formula, symmetry, case, theory, remark, isotropic component of the ¹⁷⁷Hf hyperfine tensor [MHz], ¹⁷⁷Hf anisotropic hyperfine parameter b (A∥ = a + 2b) [MHz]
monoclinic HfO2, P21/c, "interstitial Hf, charge +1, spin 1/2, about C1 symmetry, nucleus: Hf with 7 O at 2.11 to 2.26 Å and 1 Hf at 2.72 Å, 2.72 Å from the atom with the most spin", PBEsol on HSE06 geometries, "hardly checked against measurements for such a metal; the orbital term is left out, and may be large; the isotropic part lacks core polarization", 65.8, 11.2